{"formula": "the reaction H2* → 2 H* on Si-terminated tetragonal MoSi2(112) precovered with 9.7 H per nm²", "case": "1.24 nm² cell", "xc": "RPBE//rev-vdW-DF2", "remark": "the barrier may be too high, as the path starts above the reactants' lowest state; the surface itself rearranges; the layer rearranges into a higher form than its reference, and a lower one may exist; DFT didn't follow the whole path", "Ea from the adsorbed reactant [eV]": 1.56, "energy of the activated complex relative to the reactant in the gas phase [eV]": 1.59}
{"formula": "reaction Ti(N(CH3)2)* → Ti(CH3NCH2)* + H* on Si/Ti-terminated C54-TiSi2(131) (axes a < b < c)", "xc": "RPBE//rev-vdW-DF2", "remark": "the barrier may be too low, as DFT didn't follow the whole path", "Ea from the adsorbed reactant [eV]": 0.63}
{"formula": "loss of one F atom from adsorbed SiH3F to the Mo(321) surface, leaving SiH3* and F*", "xc": "RPBE//rev-vdW-DF2", "remark": "it probably has a faster way to split; only an estimate, as no saddle converged", "Ea from the adsorbed reactant [eV]": 0.81, "energy of the activated complex relative to the reactant in the gas phase [eV]": -0.93}
{"formula": "surface reaction Al(CH3)_ad → Al_ad + CH3_ad on Rh(211)", "xc": "RPBE//rev-vdW-DF2", "Ea from the adsorbed reactant [eV]": 0.55}
{"formula": "*TaI4 → *TaI3 + *I on Al3Ta(110) (Al-terminated)", "xc": "rev-vdW-DF2", "remark": "this method missed its lab check", "Ea from the adsorbed reactant [eV]": 0.15}
{"formula": "splitting of SiBrN(CH3)2* into N(CH3)2* and SiBr* on the TaSi2(10-12) surface with silicon as the outermost layer", "xc": "r2SCAN+rVV10//rev-vdW-DF2", "remark": "the same calculation in rev-vdW-DF2 missed its lab check", "Ea from the adsorbed reactant [eV]": 0.47}
{"formula": "reaction Ru(C2H5)Cp(CO)2* → Ru(C2H4)Cp(CO)2* + H* on Ru(0001) precovered with 3.1 C2H5 per nm²", "case": "1.59 nm² cell", "xc": "RPBE//rev-vdW-DF2", "remark": "the barrier may be too high, as the path starts above the reactants' lowest state; the reactant is unbound in this method, so this means little", "Ea from the adsorbed reactant [eV]": 1.40}
{"formula": "the reaction Pt(CH3)3* → Pt(CH3)2* + CH3* on Pt(111)", "xc": "optB88-vdW//rev-vdW-DF2", "remark": "the same calculation in rev-vdW-DF2 missed its lab check", "Ea from the adsorbed reactant [eV]": 0.71}
{"formula": "reaction SiH3F(a) → SiH3(a) + F(a) on IrSi(011), Si termination, b < a < c axis convention", "xc": "r2SCAN+rVV10//rev-vdW-DF2", "remark": "the same calculation in rev-vdW-DF2 missed its lab check; it probably has a faster way to split", "Ea from the adsorbed reactant [eV]": 0.36, "energy of the activated complex relative to the reactant in the gas phase [eV]": -0.01}
{"formula": "the reaction SiCl3I* → SiCl3* + I* on Si-terminated TiSi(210) (axes b < c < a)", "xc": "RPBE//rev-vdW-DF2", "Ea from the adsorbed reactant [eV]": 0.37, "energy of the activated complex relative to the reactant in the gas phase [eV]": 0.38}
{"formula": "reaction Hf(N(CH3)2)(NH2)* → Hf(HN(CH3)2)(NH)* on Hf/N-terminated HfN(100)", "xc": "RPBE//rev-vdW-DF2", "remark": "the program warned about an electronic state", "Ea from the adsorbed reactant [eV]": 1.55}
{"formula": "HCOOH* → HCO* + OH* on Ir(211)", "xc": "rev-vdW-DF2", "remark": "this method missed its lab check", "Ea from the adsorbed reactant [eV]": 0.48, "energy of the activated complex relative to the reactant in the gas phase [eV]": -0.63}
{"formula": "elementary step CH3NC* → CH2NC* + H* at the Al/Ir-terminated (110) surface of IrAl", "xc": "RPBE//rev-vdW-DF2", "Ea from the adsorbed reactant [eV]": 1.46}
{"formula": "SiOCH3(ads) → CH3O(ads) + Si(ads) on Si-terminated NbSi2(10-12)", "xc": "rev-vdW-DF2", "remark": "this method missed its lab check", "Ea from the adsorbed reactant [eV]": 0.88}
{"formula": "elementary step CH3CHCH2* → CH3CHCH* + H* at the Al/Sc-terminated (111) surface of Al3Sc", "xc": "rev-vdW-DF2", "remark": "this method missed its lab check", "Ea from the adsorbed reactant [eV]": 0.91, "energy of the activated complex relative to the reactant in the gas phase [eV]": 0.04}
{"formula": "cleavage of cyclo[C(CH2CH3)(SiCl)CHCHCHCH]* into (EtCp)* and SiCl* on the Ru/Si-terminated (110) facet of RuSi (structure type CsCl)", "xc": "rev-vdW-DF2", "remark": "this method missed its lab check", "Ea from the adsorbed reactant [eV]": 0.69}
{"formula": "cleavage of hydrogen from surface-bound AlHCl, with AlCl and H both staying adsorbed, on θ-CuAl2(001) terminated by aluminum", "xc": "rev-vdW-DF2", "remark": "this method missed its lab check", "Ea from the adsorbed reactant [eV]": 0.56}
{"formula": "splitting of CH2CHC* into CH2* + CHC* on the mixed cobalt/silicon-terminated CoSi(100) surface", "xc": "r2SCAN+rVV10//rev-vdW-DF2", "remark": "the same calculation in rev-vdW-DF2 missed its lab check; the slab's lower magnetic state isn't used", "Ea from the adsorbed reactant [eV]": 1.48}
{"formula": "reaction Al(N(CH3)2)(dmap)* → Al(dmap)* + N(CH3)2* on Al/Ni-terminated NiAl(110)", "case": "dmap: 1-dimethylamino-2-propoxide", "xc": "rev-vdW-DF2", "remark": "this method missed its lab check", "Ea from the adsorbed reactant [eV]": 1.05}
{"formula": "the reaction CHCHCHCHCH* → CHCHCHCHC* + H* on W(110)", "xc": "RPBE//rev-vdW-DF2", "Ea from the adsorbed reactant [eV]": 0.33}
{"formula": "the reaction Al(N(CH3)2)2* → Al(N(CH3)2)* + N(CH3)2* on Al-terminated Al3Ti(110)", "xc": "RPBE//rev-vdW-DF2", "Ea from the adsorbed reactant [eV]": 1.12}
{"formula": "COH* ⟶ CO* + H* at the Al-terminated (110) facet of γ-phase TiAl", "xc": "optB88-vdW//rev-vdW-DF2", "remark": "the same calculation in rev-vdW-DF2 missed its lab check", "Ea from the adsorbed reactant [eV]": 0.73}
{"formula": "the reaction MoO(NH)(OH)Cl* → MoO(NH)Cl* + OH* on Mo/N-terminated β-Mo2N(001)", "xc": "RPBE//rev-vdW-DF2", "Ea from the adsorbed reactant [eV]": 0.92}
{"formula": "the reaction cyclo[C(CH3)(SiCl2)CHCHCHCH]* → (MeCp)* + SiCl2* on Si-terminated ZrSi2(021) (axes c < a < b)", "xc": "rev-vdW-DF2", "remark": "this method missed its lab check", "Ea from the adsorbed reactant [eV]": 0.72}